Calculated properties

[DFT (PBEsol)] CoAgAl2 in P4/mmm, (110) surface, 8.1 Å film (remark: doubtful): near-E_F spin polarization = -5.41 %
[DFT (PBEsol)] Fe2Co3Ni3 in P-4m2 (remark: doubtful: the average over energy may be far from the value at the Fermi level itself, and can even change the other way): near-E_F spin polarization = -41.17 %